According to HSE06 hybrid DFT, Ga2GeSiSe2 (R3m) has a calculated band gap of 1.40 eV.
According to r2SCANh, triclinic Be$_7$CdGe$_8$N$_{16}$ (P1, no. 1) has a calculated band gap of 4.42 eV.
At the r2SCAN meta-GGA level, orthorhombic CaLi$_2$O$_2$ (Pnma, no. 62) shows a calculated band gap of 4.84 eV.
According to r2SCAN meta-GGA, trigonal CoPt$_2$ (P$\bar{3}$m1, no. 164) has a calculated band gap of 0.00 eV.
At the r2SCAN meta-GGA level, hexagonal LiNiSn (P6$_3$/mmc, no. 194) shows a calculated band gap of 0.00 eV.
At the HSE06 hybrid DFT level, monoclinic Ag$_2$MgP$_2$S$_6$ (C2/c, no. 15) shows a calculated band gap of 3.56 eV.
At the r2SCAN+rVV10 level, LiTlCd2Se4 (I-42m) shows a calculated band gap of 1.05 eV.
At the HSE06 hybrid DFT level, NaPbLaIr6B7N7Te12 (P3) (remark: without spin-orbit coupling) shows a calculated band gap of 0.39 eV.